Simulation summary

* alpha-GaN, sodium dopant on a gallium site (NaGa), defect charge of -2: PBEsol Na–N distance to the 3 nearest N neighbors 2.17 angstrom, k_stretch(Na–N) for the 3 nearest N atoms 5.1 eV/Å², distance between Na and its 4th closest N neighbour 2.20 angstrom, bond-stretching force constant k between Na and its 4th closest N atom 4.4 eV/Å²